A neutral Se vacancy in 3R-TaSe2 (R3m) (site 3a at 0 0 0.42, Se-rich) was studied in r²SCAN+rVV10, where its formation energy of the unrelaxed defect equals 3.54 eV and its net moment change equals 2 μ_B. Within r²SCAN+U, the Sc₃MoO₇(110) surface (C222₁, orthorhombic) (top layer O, then 2 O, from the bulk band edges) is found to have a valence band maximum below the vacuum level of 6.16 eV. A neutral vacancy on the platinum sublattice (V_Pt) in Ni₇PtSi₈ (P1̄, triclinic) (Pt-rich conditions) was studied in r2SCAN, where its formation energy of the unrelaxed defect equals 3.27 eV and its net moment change equals 0.0 μ_B. the Y₄RhPd₃(011) surface (Pmm2, orthorhombic) (top layer half a plane of Y, then Y, Pd and Rh and, on the other side, top layer half a plane of Y, then Pd, Pd, Y and Y) was studied in r2SCAN, where its surface energy γ̄ (mean of top and bottom surfaces) equals 1.47 J/m^2 and its directionally averaged mean tensile surface stress f equals 0.7 N/m. Within HSE06, the C₁₂H₈Cl₂CoN₄S₂(001) surface (P1̄, triclinic) (top layer Cl, then Cl, H and C, from the bulk band edges) is found to have a valence band maximum below the vacuum level of 5.21 eV. A vacancy on the copper sublattice (V_Cu) in Cu₂ZnGeTe₄ (I4̄, tetragonal) (at (0, 0, 0), Wyckoff 2a) was studied in r²SCAN+rVV10 with HSE06 band edges, where its trap level E_t − E_v (-/0) equals 0.02 eV and its trap depth E_c − E_t (-/0) equals 0.53 eV. A vacancy on the oxygen sublattice (V_O) in orthorhombic LaInO₃ (Pnma, orthorhombic) (Wyckoff 4c, x = 0.46, y = 0.25, z = 0.61, in the chemical potential limit that most favors the defect) was studied in r²SCAN with HSE06 band edges (remark: further charges may be stable), where its energy of defect formation with the Fermi level at the gap centre equals 0.67 eV. A vacancy on the terbium sublattice (V_Tb) in Tb₂S₃ (Pnma, orthorhombic) (direct coordinates 0.19 0.25 0.5, Wyckoff symbol 4c) was studied in r²SCAN with HSE06 band edges (remark: further charges may be stable; 4f levels left out), where its trap level E_t − E_v (3-/+) equals 0.85 eV and its trap depth E_c − E_t (3-/+) equals 0.48 eV.